Simulation summary

Crystal; Space group; System; Functional; Remark; Result
Hf0.5Zr0.5O2:Ce (Pca2₁, Ce on 12.5% of cation sites); -; uniform switching through the tetragonal structure, (001) film, ε_biax = +2%, one quasirandom Hf14Zr14Ce4O64 cell; r2SCAN+rVV10; not checked against measurements; "energy of the switched state relative to the initial state, with the dopant sites unchanged 2.7 meV per formula unit; ferroelectric polarization Ps along c, half of the total reversal 2P_s 41.3 μC cm⁻²"
interstitial H atom near the interface of Al2SiO5 with GaN(0001); -; 3.9 Å into the GaN from interface 1, the Ga face, (0001), of GaN against Al2SiO5, bonded to 1 N at charge +1, bonded to 3 Ga at charge -1, Fermi level at the VBM of GaN, against H2 molecules; DFT (r2SCAN); "one site in one model; the H stays a proton, with its electrons on the stack's own atoms; not checked against measurements"; formation energy of the 0 charge state 2.68 eV
pristine rutile SnO2(110); -; etch step NF3(g) → 2 F (each on 1 Sn) + NF (on 1 O) (NF3 breaking its N-F bond), simulation cell of 1.29 nm²; RPBE//r2SCAN+rVV10; "not checked against measurements; sensitive to the slab's thickness"; "activation energy Ea with respect to the adsorbed reactant state 0.22 eV; transition state energy ETS referenced to the free reactants 0.36 eV; backward barrier 2.99 eV; overall activation barrier ΔE‡ (largest uphill difference between any state and a subsequent one) 0.36 eV"
wurtzite AlN; P6_3mc; complex of a Mg-on-Al substitution and a Zn-on-Al substitution, charge -1, spin 1/2, about Cs symmetry, nucleus: N with 3 Al at 1.85 to 1.86 Å and 1 Mg at 2.07 Å, 3.15 Å from the atom with the most spin; r2SCAN on HSE06 geometries; -; "e²Qq/h (¹⁴N) -0.31 MHz; atomic spin population (Voronoi partitioning) 0.068 electrons"
α-Al2O3; R-3c; C on Al's site next to Hf on Al's site, charge +1, spin 1/2, about C3 symmetry, nucleus: C with 3 O at 1.39 Å, part of the defect and with the most spin; hybrid DFT (HSE06); this charge is never the stable one; "smallest-magnitude principal value of the ¹³C hyperfine tensor 426 MHz; principal ¹³C hyperfine coupling constant of intermediate magnitude 426 MHz; largest-magnitude principal value of the ¹³C hyperfine tensor 656 MHz; core spin-polarisation contribution to the ¹³C Fermi contact term -80.3 MHz"
the aqueous cleavage of the Sn-O bond of Sn(OH)3-OGa(OH)2(H2O) (a cluster model of an oxide of In, Ga, Zn or Sn, such as IGZO or ITO) by HF with H3O⁺; -; 3 further explicit waters, etchant at 1 mol/L, its parts already together, a path on which the metal first binds the new group; ωB97M-V/SMD//B3LYP-D4; "this method missed its lab check; includes the metal's uptake of water; the metal may hold too few waters; forms with a further bridge, which can be much lower, were left out"; "relative Gibbs energy of the pre-reactive complex (25 °C, separated reactants as zero) -111.5 kJ mol⁻¹; Gibbs free energy of the first transition state (Sn-F bond formation) relative to the separated reactants at 25 °C -83.7 kJ mol⁻¹; Gibbs free energy of the first intermediate (bond intact, new non-water ligand on the metal) relative to the separated reactants at 25 °C -134.1 kJ mol⁻¹; ΔG(TS2, 2 H transfers) vs. separated reactants at 25 °C -78.2 kJ mol⁻¹; ΔG of the second intermediate vs. separated reactants (bond intact, new ligand other than H2O on the metal, 25 °C) -85.1 kJ mol⁻¹; G(TS3, Sn-O breaking) − ΣG(isolated reactants) at 25 °C -75.5 kJ mol⁻¹"
θ-phase CuAl2(101) slab with Al/Cu-terminated face carrying an adlayer of F atoms; -; in-plane cell area 1.41 nm²; rev-vdW-DF2; "not checked against measurements; the surface itself rearranges; at best metastable in rev-vdW-DF2; may be far too high, as forms that rebuild the surface were set aside"; adsorbate formation energy averaged over the layer, 12.8 nm⁻², with the chemical potential set by F2(g) -4.24 eV
a bilayer of ZrSSe (Se-Zr-S from the bottom) on SnS2 sliding from AbC AbC to AbC BcA stacking; -; sites lettered from the bottom, anions in capitals, strained to a common lattice; optB86b-vdW; "not checked against measurements; sensitive to the choice of valence shells"; "interlayer binding energy, AbC AbC stacking 21.88 meV/Å^2; barrier for layer sliding away from the AbC AbC registry 28.02 meV per unit cell; area-normalised sliding barrier from the AbC AbC stacking 2.378 meV/Å^2; energy barrier for sliding out of AbC BcA stacking 8.33 meV per unit cell; peak interlayer shear stress out of AbC AbC stacking 489 MPa"
gas-phase ion-pair formation e⁻ + SiCl2(OSiMe3) → SiCl(OSiMe3)⁺ + Cl⁻ + e⁻; -; -; CCSD(T)//ωB97X-D3(BJ); not checked against measurements; thermochemical onset at 0 K 7.98 eV
low-cristobalite SiO2(101) (single-silanol coverage: 4.9 nm⁻²); -; "band of the O-H stretch of hydrogen-bonded OH bonded to Si (the higher in wavenumber of 2 such; one mode per cell) at the reacting site after the step O-Ru(C5H5)(CO)2* + H2O → O-Ru(OH)(CO)2* + CpH (earlier: RuCpEt(CO)2 binds at O-H and loses Et as C2H6), in-plane cell area of 1.6 nm²"; DFT (PBEsol); "such values missed their lab check in r2SCAN+rVV10; the product may have lower forms"; harmonic frequency 3386 cm-1
β-Si3N4; -; interstitial Rh atom, charge 0, spin 1/2, about C1 symmetry, nucleus: Si with 4 N at 1.74 to 1.76 Å, 2.52 Å from the atom with the most spin; r2SCAN on HSE06 geometries; -; atomic spin population (Voronoi partitioning) -0.009 electrons
vacancy-compensated Eu-doped ZrO2 in the antipolar Pbca structure, 12.5% Eu on cation sites, 3.12% V_O on O sites; -; fully relaxed Zr28Eu4O62 supercell, one special quasi-random structure; r2SCAN+rVV10; -; unit-cell volume per cation site 34.59 Å^3